* a-InGaZnO (In:Ga:Zn = 1:2:1), O atom (bonded to 1 In and 2 Ga; 2.82 Å from the defect) at an O vacancy holding one H (charge -1; as H on metal; the missing O was bonded to 1 In, 1 Ga and 1 Zn; nearest metals Zn at 1.7 Å, Ga at 1.9 Å, In at 2.6 Å, Ga at 3.0 Å and Ga at 3.4 Å): r2SCAN (remark: not checked against measurements; a learned potential made the glass; it may ionize in a larger cell; metals trap two of the electrons, and in HSE06 such forms are almost never as stable as charge +1; without the cell's charged background, about 0.2 eV higher per unit of positive charge; with the core hole its sign may differ) initial-state O 1s binding-energy shift (relative to its element's mean in the defect-free film) 0.14 eV, initial-state O 1s binding-energy shift (relative to the same atom without the defect) -0.43 eV
* amorphous In₂O₃ (a-In₂O₃), O atom (bonded to 4 In; 2.85 Å from the defect) at an O vacancy holding one H (charge +1; as H on metal; the missing O was bonded to 4 In; nearest metals In at 2.0 Å, In at 2.4 Å, In at 2.5 Å, In at 2.6 Å and In at 3.4 Å): r2SCAN (remark: not checked against measurements; a learned potential made the glass; without the cell's charged background, about 0.2 eV higher per unit of positive charge; with the core hole its sign may differ) initial-state O 1s binding-energy shift (relative to its element's mean in the defect-free film) -0.03 eV, initial-state O 1s binding-energy shift (relative to the same atom without the defect) -0.03 eV
* amorphous Ga-Zn oxide (Ga:Zn = 5:1), O atom (bonded to 3 Ga; 3.00 Å from the defect) at an O vacancy with one H 2.4 Å away (charge -1; as H on metal; the missing O was bonded to 3 Ga; the metals nearest to the vacant site are Ga at 1.5 Å, Ga at 1.7 Å, Ga at 2.1 Å, Ga at 3.1 Å and Zn at 3.4 Å): r2SCAN (remark: not checked against measurements; a learned potential made the glass; metals trap two of the electrons; without the cell's charged background, about 0.2 eV higher per unit of positive charge; with the core hole its sign may differ) initial-state O 1s binding-energy shift (relative to its element's mean in the defect-free film) -0.36 eV, initial-state O 1s binding-energy shift (relative to the same atom without the defect) -0.26 eV
* a-InGaZnO (In:Ga:Zn = 3:1:1), O atom (bonded to 2 In and 1 Ga; 3.26 Å from the defect) at an O vacancy (charge +2; the missing O was bonded to 3 In; nearest metals In at 2.2 Å, In at 2.5 Å, In at 3.1 Å, Ga at 3.5 Å and In at 3.5 Å): r2SCAN (remark: not checked against measurements; a learned potential made the glass; without the cell's charged background, about 0.2 eV higher per unit of positive charge; with the core hole its sign may differ) initial-state O 1s binding-energy shift (relative to its element's mean in the defect-free film) -0.10 eV, initial-state O 1s binding-energy shift (relative to the same atom without the defect) -0.06 eV
* amorphous In-Ga-Zn oxide (In:Ga:Zn = 5:1:6), O atom (bonded to 1 In and 3 Zn; 3.03 Å from the defect) at an O vacancy holding two H (charge 0; as two H on metals; the missing O was bonded to 4 Zn; nearest metals Zn at 1.9 Å, Zn at 1.9 Å, Zn at 1.9 Å, Zn at 2.2 Å and Ga at 3.5 Å): r2SCAN (remark: not checked against measurements; a learned potential made the glass; with the core hole its sign may differ) initial-state O 1s binding-energy shift (relative to its element's mean in the defect-free film) 0.10 eV, initial-state O 1s binding-energy shift (relative to the same atom without the defect) -0.11 eV
* amorphous Ga-Zn mixed oxide with a molar Ga-to-Zn ratio of 2:1, O atom (bonded to 1 Ga and 3 Zn; 2.31 Å from the defect) at an O vacancy (charge +2; the missing O was bonded to 2 Ga and 1 Zn; nearest metals Ga at 2.1 Å, Zn at 2.1 Å, Ga at 2.5 Å, Zn at 2.8 Å and Ga at 3.1 Å): r2SCAN (remark: not checked against measurements; a learned potential made the glass; includes a lasting rearrangement of the glass; without the cell's charged background, about 0.2 eV higher per unit of positive charge; with the core hole its sign may differ) initial-state O 1s binding-energy shift (relative to its element's mean in the defect-free film) 0.52 eV, initial-state O 1s binding-energy shift (relative to the same atom without the defect) 0.45 eV
* amorphous Ga-Zn mixed oxide with a molar Ga-to-Zn ratio of 1:1, O atom (bonded to 3 Ga; to 3 Ga and 1 Zn without the defect; 2.89 Å from the defect) at an O vacancy (charge 0; the missing O was bonded to 2 Ga and 1 Zn; nearest metals Zn at 1.5 Å, Ga at 1.6 Å, Ga at 2.5 Å, Zn at 3.0 Å and Ga at 3.3 Å): r2SCAN (remark: not checked against measurements; a learned potential made the glass; with the core hole its sign may differ) initial-state O 1s binding-energy shift (relative to its element's mean in the defect-free film) 0.08 eV, initial-state O 1s binding-energy shift (relative to the same atom without the defect) -0.11 eV
* a-InGaZnO (In:Ga:Zn = 2:1:3), O atom (bonded to 4 Zn; 3.80 Å from the defect) at interstitial H (charge +1; as a hydroxyl; nearest metals Ga at 2.4 Å, In at 2.5 Å, Zn at 2.6 Å, Zn at 2.7 Å and In at 3.2 Å): r2SCAN (remark: not checked against measurements; a learned potential made the glass; includes a lasting rearrangement of the glass; without the cell's charged background, about 0.2 eV higher per unit of positive charge; with the core hole its sign may differ) initial-state O 1s binding-energy shift (relative to its element's mean in the defect-free film) -0.08 eV, initial-state O 1s binding-energy shift (relative to the same atom without the defect) 0.04 eV
* amorphous In-Zn mixed oxide with a molar In-to-Zn ratio of 1:5, O atom (bonded to 4 Zn; 2.59 Å from the defect) at an O vacancy holding one H (charge -1; as H on metal; the missing O was bonded to 4 Zn; nearest metals Zn at 1.7 Å, Zn at 1.8 Å, Zn at 1.9 Å, Zn at 2.1 Å and Zn at 3.2 Å): r2SCAN (remark: not checked against measurements; a learned potential made the glass; it may ionize in a larger cell; metals trap two of the electrons, and in HSE06 such forms are almost never as stable as charge +1; without the cell's charged background, about 0.2 eV higher per unit of positive charge; with the core hole its sign may differ) initial-state O 1s binding-energy shift (relative to its element's mean in the defect-free film) 0.10 eV, initial-state O 1s binding-energy shift (relative to the same atom without the defect) -0.16 eV
* amorphous In-Ga mixed oxide with a molar In-to-Ga ratio of 3:1, O atom (bonded to 4 In; 3.83 Å from the defect) at interstitial H (charge -1; as a hydroxyl; nearest metals Ga at 2.3 Å, In at 2.4 Å, Ga at 2.6 Å, In at 2.6 Å and In at 3.4 Å): r2SCAN (remark: not checked against measurements; a learned potential made the glass; it may ionize in a larger cell; metals trap two of the electrons, and in HSE06 such forms are almost never as stable as charge +1; without the cell's charged background, about 0.2 eV higher per unit of positive charge; with the core hole its sign may differ) initial-state O 1s binding-energy shift (relative to its element's mean in the defect-free film) 0.01 eV, initial-state O 1s binding-energy shift (relative to the same atom without the defect) 0.10 eV
* amorphous In-Ga-Zn oxide (In:Ga:Zn = 2:3:1), O atom (bonded to 3 Ga; 2.28 Å from the defect) at an O vacancy holding two H (charge +2; as one H on metal and a hydroxyl; the missing O was bonded to 2 In and 2 Ga; nearest metals Ga at 1.9 Å, Ga at 2.4 Å, In at 2.5 Å, In at 3.0 Å and In at 3.4 Å): r2SCAN (remark: not checked against measurements; a learned potential made the glass; without the cell's charged background, about 0.2 eV higher per unit of positive charge; with the core hole its sign may differ) initial-state O 1s binding-energy shift (relative to its element's mean in the defect-free film) 0.03 eV, initial-state O 1s binding-energy shift (relative to the same atom without the defect) 0.26 eV
* amorphous In-Zn oxide (In:Zn = 1:1), O atom (bonded to 4 In; 1.92 Å from the defect) at an O vacancy (charge +2; the missing O was bonded to 3 In and 1 Zn; nearest metals In at 2.0 Å, Zn at 2.2 Å, In at 2.4 Å, In at 2.5 Å and In at 3.5 Å): r2SCAN (remark: not checked against measurements; a learned potential made the glass; without the cell's charged background, about 0.2 eV higher per unit of positive charge; with the core hole its sign may differ) initial-state O 1s binding-energy shift (relative to its element's mean in the defect-free film) 0.73 eV, initial-state O 1s binding-energy shift (relative to the same atom without the defect) 0.00 eV
* a-InGaZnO (In:Ga:Zn = 1:3:2), O atom (bonded to 2 Ga and 2 Zn; to 1 In, 2 Ga and 1 Zn without the defect; 3.08 Å from the defect) at interstitial H (charge -1; as H on metal; nearest metals In at 1.8 Å, In at 2.3 Å, Ga at 2.4 Å, Ga at 2.7 Å and Ga at 3.1 Å): r2SCAN (remark: not checked against measurements; a learned potential made the glass; usually not the lowest form at this charge; includes a lasting rearrangement of the glass; without the cell's charged background, about 0.2 eV higher per unit of positive charge; with the core hole its sign may differ) initial-state O 1s binding-energy shift (relative to its element's mean in the defect-free film) -0.26 eV, initial-state O 1s binding-energy shift (relative to the same atom without the defect) -0.12 eV
* amorphous In-Zn mixed oxide with a molar In-to-Zn ratio of 2:1, O vacancy (charge 0): r2SCAN (remark: not checked against measurements; a learned potential made the glass; with the core hole its sign may differ; some sites may ionize in a larger cell; some sites aren't minima in HSE06; some sites include a lasting rearrangement of the glass) initial-state O 1s binding-energy shift (averaged over the O within 4 Å of the defect, relative to the same atoms without it, mean over 23 sites) 0.06 eV, initial-state O 1s binding-energy shift (averaged over the O within 4 Å of the defect, relative to the same atoms without it, lowest of 23 sites) -0.28 eV, initial-state O 1s binding-energy shift (averaged over the O within 4 Å of the defect, relative to the same atoms without it, highest of 23 sites) 0.38 eV, scatter (1σ) of the initial-state O 1s binding-energy shift (among 23 sites, each averaged over the O within 4 Å of the defect, relative to the same atoms without it) 0.15 eV
* amorphous In-Ga oxide (In:Ga = 2:1), O atom (bonded to 1 In and 2 Ga; 3.11 Å from the defect) at an O vacancy (charge 0; the missing O was bonded to 2 In and 1 Ga; nearest metals Ga at 1.6 Å, In at 1.9 Å, In at 2.6 Å, Ga at 3.1 Å and In at 3.6 Å): r2SCAN (remark: not checked against measurements; a learned potential made the glass; with the core hole its sign may differ) initial-state O 1s binding-energy shift (relative to its element's mean in the defect-free film) 0.22 eV, initial-state O 1s binding-energy shift (relative to the same atom without the defect) -0.18 eV
* a-InGaZnO (In:Ga:Zn = 5:1:3), O atom (bonded to 4 In; to 4 In and 1 Zn without the defect; 3.47 Å from the defect) at an O vacancy holding two H (charge 0; as two H on metals; the missing O was bonded to 2 In and 2 Zn; nearest metals In at 2.1 Å, Zn at 2.3 Å, In at 2.4 Å, Zn at 2.6 Å and Zn at 3.7 Å): r2SCAN (remark: not checked against measurements; a learned potential made the glass; with the core hole its sign may differ) initial-state O 1s binding-energy shift (relative to its element's mean in the defect-free film) -0.16 eV, initial-state O 1s binding-energy shift (relative to the same atom without the defect) -0.52 eV
* amorphous In-Ga mixed oxide with a molar In-to-Ga ratio of 1:5, O atom (neighbours Ga at 1.88 Å (which has 4 O), Ga at 1.90 Å (5 O), Ga at 1.91 Å (5 O)), defect-free, quenched sample 8: r2SCAN (remark: not checked against measurements; a learned potential made the glass) initial-state O 1s binding-energy shift (relative to its element's mean in the defect-free film) 0.52 eV
* a-InGaZnO (In:Ga:Zn = 3:2:1), O atom (bonded to 3 In and 1 Ga; 3.69 Å from the defect) at interstitial H (charge -1; as H on metal; nearest metals In at 1.8 Å, Ga at 2.0 Å, Zn at 2.0 Å, Ga at 2.8 Å and Ga at 3.1 Å): r2SCAN (remark: not checked against measurements; a learned potential made the glass; usually not the lowest form at this charge; without the cell's charged background, about 0.2 eV higher per unit of positive charge; with the core hole its sign may differ) initial-state O 1s binding-energy shift (relative to its element's mean in the defect-free film) 0.26 eV, initial-state O 1s binding-energy shift (relative to the same atom without the defect) -0.06 eV
* amorphous Ga-Zn oxide (Ga:Zn = 1:5), O atom (bonded to 4 Zn; 3.16 Å from the defect) at an O vacancy holding two H (charge +2; as one H on metal and a hydroxyl; the missing O was bonded to 4 Zn; nearest metals Zn at 1.9 Å, Zn at 2.0 Å, Zn at 2.4 Å, Zn at 2.7 Å and Zn at 3.5 Å): r2SCAN (remark: not checked against measurements; a learned potential made the glass; without the cell's charged background, about 0.2 eV higher per unit of positive charge; with the core hole its sign may differ) initial-state O 1s binding-energy shift (relative to its element's mean in the defect-free film) 0.02 eV, initial-state O 1s binding-energy shift (relative to the same atom without the defect) 0.19 eV
* a-InGaZnO (In:Ga:Zn = 1:3:6), O atom (bonded to 2 Ga and 1 Zn; 3.79 Å from the defect) at interstitial H (charge -1; as H on metal; nearest metals Zn at 1.7 Å, Ga at 1.9 Å, Zn at 2.1 Å, Ga at 2.4 Å and Zn at 2.9 Å): r2SCAN (remark: not checked against measurements; a learned potential made the glass; usually not the lowest form at this charge; without the cell's charged background, about 0.2 eV higher per unit of positive charge; with the core hole its sign may differ) initial-state O 1s binding-energy shift (relative to its element's mean in the defect-free film) 0.10 eV, initial-state O 1s binding-energy shift (relative to the same atom without the defect) -0.21 eV
* a-InGaZnO (In:Ga:Zn = 2:1:2), O atom (bonded to 1 In and 2 Ga; 2.99 Å from the defect) at an O vacancy (charge 0; the missing O was bonded to 2 In and 1 Zn; nearest metals In at 1.7 Å, In at 1.9 Å, Zn at 2.0 Å, Zn at 2.9 Å and Ga at 3.6 Å): r2SCAN (remark: not checked against measurements; a learned potential made the glass; with the core hole its sign may differ) initial-state O 1s binding-energy shift (relative to its element's mean in the defect-free film) 0.37 eV, initial-state O 1s binding-energy shift (relative to the same atom without the defect) 0.09 eV
* a-InGaZnO (In:Ga:Zn = 1:4:1), O atom (bonded to 1 Ga and 3 Zn; 2.85 Å from the defect) at interstitial H (charge -1; as a hydroxyl; nearest metals Ga at 2.4 Å, Ga at 2.5 Å, Ga at 2.6 Å, Ga at 3.0 Å and In at 3.1 Å): r2SCAN (remark: not checked against measurements; a learned potential made the glass; metals trap two of the electrons, and in HSE06 such forms are almost never as stable as charge +1; without the cell's charged background, about 0.2 eV higher per unit of positive charge; with the core hole its sign may differ) initial-state O 1s binding-energy shift (relative to its element's mean in the defect-free film) -0.03 eV, initial-state O 1s binding-energy shift (relative to the same atom without the defect) -0.17 eV
* amorphous In-Ga-Zn oxide (In:Ga:Zn = 1:1:2), O atom (bonded to 2 In and 2 Zn; 3.87 Å from the defect) at an O vacancy holding two H (charge +2; as one H on metal and a hydroxyl; the missing O was bonded to 2 In and 2 Zn; nearest metals Zn at 1.9 Å, In at 2.2 Å, In at 2.5 Å, Zn at 2.6 Å and Ga at 3.3 Å): r2SCAN (remark: not checked against measurements; a learned potential made the glass; without the cell's charged background, about 0.2 eV higher per unit of positive charge; with the core hole its sign may differ) initial-state O 1s binding-energy shift (relative to its element's mean in the defect-free film) -0.22 eV, initial-state O 1s binding-energy shift (relative to the same atom without the defect) 0.43 eV
* amorphous InGaZnO₄ (a-InGaZnO₄), O atom (bonded to 3 In and 1 Ga; 3.62 Å from the defect) at an O vacancy with one H 2.3 Å away (charge +1; as H on metal; the missing O was bonded to 1 In, 1 Ga and 2 Zn; the metals nearest to the vacant site are Ga at 2.0 Å, Zn at 2.2 Å, Zn at 2.4 Å, In at 3.0 Å and Ga at 3.1 Å): r2SCAN (remark: not checked against measurements; a learned potential made the glass; without the cell's charged background, about 0.2 eV higher per unit of positive charge; with the core hole its sign may differ) initial-state O 1s binding-energy shift (relative to its element's mean in the defect-free film) 0.36 eV, initial-state O 1s binding-energy shift (relative to the same atom without the defect) -0.01 eV
* a-InGaZnO (In:Ga:Zn = 10:1:1), O atom (of a hydroxyl; neighbours Zn at 1.99 Å (which has 5 O), In at 2.25 Å (6 O), In at 2.33 Å (5 O); H at 0.988 Å; 0.99 Å from the defect) at interstitial H (charge +1; as a hydroxyl; nearest metals Zn at 2.5 Å, In at 2.8 Å, In at 2.9 Å, In at 2.9 Å and In at 3.0 Å): r2SCAN (remark: not checked against measurements; a learned potential made the glass; without the cell's charged background, about 0.2 eV higher per unit of positive charge; with the core hole its sign may differ) initial-state O 1s binding-energy shift (relative to its element's mean in the defect-free film) 0.74 eV, initial-state O 1s binding-energy shift (relative to the same atom without the defect) 1.15 eV
* amorphous In-Ga-Zn oxide (In:Ga:Zn = 1:1:4), O atom (neighbours Ga at 1.94 Å (which has 4 O), Ga at 1.94 Å (4 O), Zn at 2.06 Å (4 O), In at 2.25 Å (5 O); 3.15 Å from the defect) at an O vacancy holding two H (charge 0; as two H on metals; the missing O was bonded to 2 In and 2 Zn; nearest metals In at 2.0 Å, Zn at 2.1 Å, Zn at 2.2 Å, In at 2.9 Å and Ga at 3.1 Å): r2SCAN (remark: not checked against measurements; a learned potential made the glass; with the core hole its sign may differ) initial-state O 1s binding-energy shift (relative to its element's mean in the defect-free film) 0.62 eV, initial-state O 1s binding-energy shift (relative to the same atom without the defect) 0.74 eV
* amorphous Ga-Zn oxide (Ga:Zn = 1:2), O atom (bonded to 1 Ga and 3 Zn; 2.93 Å from the defect) at an O vacancy holding one H (charge +1; as H on metal; the missing O was bonded to 2 Ga and 1 Zn; nearest metals Ga at 2.1 Å, Zn at 2.3 Å, Ga at 2.4 Å, Ga at 3.0 Å and Zn at 3.2 Å): r2SCAN (remark: not checked against measurements; a learned potential made the glass; includes a lasting rearrangement of the glass; without the cell's charged background, about 0.2 eV higher per unit of positive charge; with the core hole its sign may differ) initial-state O 1s binding-energy shift (relative to its element's mean in the defect-free film) 0.27 eV, initial-state O 1s binding-energy shift (relative to the same atom without the defect) 0.42 eV
* amorphous In-Ga oxide (In:Ga = 1:2), O atom (bonded to 1 In and 2 Ga; 2.60 Å from the defect) at an O vacancy holding one H (charge -1; as H on metal; the missing O was bonded to 1 In and 3 Ga; nearest metals Ga at 1.4 Å, Ga at 2.0 Å, Ga at 2.3 Å, In at 3.1 Å and Ga at 3.3 Å): r2SCAN (remark: not checked against measurements; a learned potential made the glass; metals trap two of the electrons, and in HSE06 such forms are almost never as stable as charge +1; without the cell's charged background, about 0.2 eV higher per unit of positive charge; with the core hole its sign may differ) initial-state O 1s binding-energy shift (relative to its element's mean in the defect-free film) -0.61 eV, initial-state O 1s binding-energy shift (relative to the same atom without the defect) -0.42 eV
* amorphous In-Ga oxide (In:Ga = 1:1), O atom (bonded to 1 In and 2 Ga; 3.05 Å from the defect) at interstitial H (charge +1; as a hydroxyl; nearest metals Ga at 2.5 Å, In at 2.6 Å, Ga at 2.6 Å, Ga at 2.7 Å and In at 2.8 Å): r2SCAN (remark: not checked against measurements; a learned potential made the glass; includes a lasting rearrangement of the glass; without the cell's charged background, about 0.2 eV higher per unit of positive charge; with the core hole its sign may differ) initial-state O 1s binding-energy shift (relative to its element's mean in the defect-free film) 0.24 eV, initial-state O 1s binding-energy shift (relative to the same atom without the defect) -0.07 eV
* amorphous In-Zn mixed oxide with a molar In-to-Zn ratio of 1:2, O atom (bonded to 5 Zn; 2.77 Å from the defect) at an O vacancy holding one H (charge +1; as H on metal; the missing O was bonded to 4 Zn; nearest metals Zn at 1.8 Å, Zn at 1.8 Å, Zn at 2.0 Å, Zn at 2.4 Å and Zn at 3.1 Å): r2SCAN (remark: not checked against measurements; a learned potential made the glass; without the cell's charged background, about 0.2 eV higher per unit of positive charge; with the core hole its sign may differ) initial-state O 1s binding-energy shift (relative to its element's mean in the defect-free film) 0.07 eV, initial-state O 1s binding-energy shift (relative to the same atom without the defect) 0.14 eV
* amorphous In-Ga-Zn oxide (In:Ga:Zn = 4:1:1), O atom (bonded to 4 In; 2.35 Å from the defect) at an O vacancy (charge +2; the missing O was bonded to 4 In; nearest metals In at 2.0 Å, In at 2.3 Å, In at 2.5 Å, In at 2.6 Å and In at 3.1 Å): r2SCAN (remark: not checked against measurements; a learned potential made the glass; includes a lasting rearrangement of the glass; without the cell's charged background, about 0.2 eV higher per unit of positive charge; with the core hole its sign may differ) initial-state O 1s binding-energy shift (relative to its element's mean in the defect-free film) 0.52 eV, initial-state O 1s binding-energy shift (relative to the same atom without the defect) 0.65 eV
* amorphous Ga2O3, O atom (bonded to 3 Ga; 2.90 Å from the defect) at an O vacancy with one H 2.9 Å away (charge -1; as H on metal; the missing O was bonded to 3 Ga; the metals nearest to the vacant site are Ga at 1.3 Å, Ga at 1.6 Å, Ga at 2.6 Å, Ga at 3.5 Å and Ga at 3.5 Å): r2SCAN (remark: not checked against measurements; a learned potential made the glass; metals trap two of the electrons; without the cell's charged background, about 0.2 eV higher per unit of positive charge; with the core hole its sign may differ) initial-state O 1s binding-energy shift (relative to its element's mean in the defect-free film) 0.09 eV, initial-state O 1s binding-energy shift (relative to the same atom without the defect) -0.28 eV